Computed values

## α-quartz SiO2 [P3221], interstitial H, charge -1, C1 symmetry, local vibrational mode: the highest of 3, mainly a stretch of Si-H
r2SCAN results
harmonic wavenumber: 2044 cm^-1
harmonic frequency with the defect's H replaced by D: 1470 cm^-1
harmonic vibrational frequency with silicon-30 substituted for silicon-28 at a site 1.51 Å from the defect's hydrogen atom: 2043 cm^-1

## amorphous InGaZnO4 (cooled at 3 K/ps), In atom (bonded to 6 O; 3.91 Å from the defect) at an O vacancy holding one H (charge -1; as H on metal; the missing O was bonded to 2 In and 1 Ga; nearest metals Ga at 1.7 Å, In at 1.8 Å, In at 2.2 Å, Ga at 3.3 Å and Zn at 3.5 Å)
r2SCAN results
remark: such values missed their lab check, which had only other elements; a learned potential made the glass; it may ionize in a larger cell; metals trap two of the electrons, and in HSE06 such forms are almost never as stable as charge +1
nuclear quadrupole interaction constant C_Q(¹¹⁵In): 101 MHz
EFG asymmetry parameter η: 0.45